At the r²SCAN+rVV10 level, the etch step Cl2(g) → Cl (on 1 O) + Cl (on 3 Y) (Cl2 breaking its Cl-Cl bond) on pristine (111) facet of bixbyite-phase Y$_2$O$_3$ (1.94 nm² cell) shows a highest occupied level of the slab relative to the vacuum level before reaction of -5.72 eV, an energy of the lowest unoccupied state of the initial slab, referenced to vacuum of -2.22 eV and an outward dipole moment of the cell with the products adsorbed, relative to the unreacted surface of -0.26 e Å. According to DFT-PBEsol, the band of the Al-N stretch of NH2 bonded to Al (mixed with the motion of the slab's own bonds; the lower in wavenumber of 2 such; 2 modes per cell) at the reacting site before the step N-H* + Hf(NMe2)4 → N-Hf(NMe2)3* + HNMe2 on NH$_2$/H-terminated AlN(10$\bar{1}$0) (one NH$_2$ on each surface Al, one H on each surface N) (0.9 nm² cell) has an intensity-weighted band center in the harmonic approximation of 694 cm⁻¹. At the rev-vdW-DF2 on r²SCAN+rVV10 geometries level, the reaction Si-OH + H2O → Si-OH + H2O of one molecule with one Si-OH bond in amorphous SiO$_2$ network averaging 1/6 OH group per Si atom (model stoichiometry Si$_{36}$O$_{75}$H$_6$) (mean over 3 typical bonds) (remark: barely checked against measurements; the glass is a bond-switching model; probably about 0.2 eV too low, to judge by coupled cluster on molecules) shows a reaction barrier measured from the free molecule and the empty glass of 0.91 eV. At the r²SCAN+rVV10 level, Pca2₁ Hf$_{0.5}$Zr$_{0.5}$O$_2$ with 6.25% Al on cation sites, compensated by vacancies on 1.56% of O sites ((111) film at -2% biaxial strain, one quasi-random Hf15Zr15Al2O63 cell) (remark: not checked against measurements; the polar phase is strongly distorted) shows a ⟨ε$_∞$⟩ of 4.77. According to HSE06-D3(BJ)//r²SCAN+rVV10, the reaction O-SiMe3* + AlMe3 → O-AlMe2* + SiMe4 (inhibitor's displacement; following O-H* + SiMe3(NMe2) → O-SiMe3* + HNMe2; the grafted Si is bonded to one O of the surface) on hydroxyl-terminated α-Al$_2$O$_3$(0001), 15.3 bridging OH per nm² (1.37 nm² cell) (remark: not checked against measurements; a higher saddle may lie on the way; other bonds change too) has a barrier height referenced to the adsorbed state of 2.18 eV, an apparent barrier referenced to separated reactants of 1.45 eV, a reverse activation barrier measured from the adsorbed final state of 3.15 eV and an overall activation energy, largest rise from any state to a later one, with desorption included of 2.18 eV. According to DFT-r2SCAN, a Zn atom (neighbours O at 1.92, 1.95 and 2.02 Å; nearest metal In at 2.84 Å; 1.87 Å from the defect) at an O vacancy (charge +1; the missing O was bonded to 3 In and 1 Zn; nearest metals In at 1.8 Å, Zn at 1.9 Å, In at 2.5 Å, In at 2.6 Å and Ga at 3.5 Å) in amorphous InGaZnO4 (remark: not checked against measurements; a learned potential made the glass; the isotropic part lacks core polarization; this form is never the stable one in HSE06) has a ⁶⁷Zn isotropic hyperfine parameter A$_{iso}$ of 108 MHz, a ⁶⁷Zn hyperfine tensor eigenvalue closest to zero of 96.0 MHz, an intermediate-magnitude ⁶⁷Zn A-tensor principal component of 103 MHz and a largest-magnitude principal value of the ⁶⁷Zn hyperfine tensor of 126 MHz. According to rev-vdW-DF2, CH$_2$CH adspecies on the Si termination of TaSi$_2$(10$\bar{1}$2) (remark: this method missed its lab check) has an energy of formation from CH$_4$(g) and H$_2$(g) of 1.56 eV. According to PBE0-D3(BJ)/SMD//B3LYP-D4 with 12 explicit outer waters, the aqueous equilibrium [In(H2O)6]³⁺ + NO3⁻ ⇌ [In(NO3)(H2O)5]²⁺ + H2O (ligand, in any protonation state: nitrate) (remark: the same calculation in ωB97M-V/SMD missed its lab check; the method's mean absolute error on like measurements is 2.2 log units) has a log stability constant (log₁₀ K) at 25 °C of -0.9. At the r²SCAN on HSE06 geometries level, nitrogen replacing oxygen next to interstitial hydrogen in beta-Ga$_2$O$_3$ (C2/m, no. 12) (charge +1, spin 1/2, on the O site with 3 Ga at a mean 1.87 Å, about C1 symmetry, nucleus: Ga with 5 O at 1.95 to 2.11 Å and 1 N at 1.96 Å, 1.96 Å from the atom with the most spin) (remark: this charge is never the stable one) shows a net spin within the atom's Voronoi cell of -0.006 electrons. At the DFT-r2SCAN level, glide on (111) with slip vector 1/2[1$\bar{1}$0] in C (Fd$\bar{3}$m, no. 227) (in the shuffle set, with 2×10²⁰ free electrons per cm³) (remark: not checked against measurements) shows an unstable SFE with both in-plane and out-of-plane relaxation of 8655 mJ/m² and a position of the unstable stacking fault as a fraction of the slip vector (normal and lateral relaxation) of 0.5. According to r²SCAN + Boltzmann transport, Al-terminated θ-CuAl2(110) under a graphene monolayer (cut with its top layer 1.35 Å above the next (Al) layer, termination variant 1, 163 Å² surface cell) (remark: this method missed its lab check on pure metals) has a diffuse scattering fraction 1 - p (0 for specular scattering) of 0.385, a thickness-normalized surface resistivity contribution, Δρ·t per surface, thick film, current-direction average of 5.04 μΩ cm nm, a (ρ − ρ$_{bulk}$)·d per surface of a thick film, current parallel to [001] of 4.08 μΩ cm nm and a (ρ − ρ$_{bulk}$)·d per surface of a thick film, current parallel to [1$\bar{1}$0] of 6.02 μΩ cm nm. At the HSE06 + one-dimensional multiphonon theory level, a native silicon interstitial in 4H-CSi (net spin 1 μB at charge +1 and 0 μB at charge 0) (remark: a lower state was found; one charge is never the lowest (negative U); other routes probably dominate; such values missed their lab check badly, and real capture can be far faster) shows a σ$_n$(T = 300 K) for direct multiphonon capture of an electron at a defect of charge +1 of 5.7e-18 cm², a σ$_n$(T = 150 K) for direct multiphonon capture of an electron at a defect of charge +1 of 7.2e-18 cm², a σ$_n$(T = 450 K) for direct multiphonon capture of an electron at a defect of charge +1 of 7.9e-18 cm², a C$_n$ (300 K, direct multiphonon capture, defect charge q = +1 before capture) of 1.1e-10 cm³/s and an activation energy of the electron capture cross-section near 300 K, charge state +1 of 0.01 eV.